Calculated properties

Q: What does DFT (r2SCAN) give for AlB2GaInN5 in Cm?
A: The volume is 9 A^3/atom.